DFT results

Crystal	System	Theory	Remark	Thermochemical threshold energy at 0 K [eV]
gas-phase dissociative electron attachment e⁻ + Ge(OH)(acac) → Ge(acac) + OH⁻	acac: acetylacetonato	B2GP-PLYP-D3(BJ)//ωB97X-D3(BJ)	not checked against measurements	2.72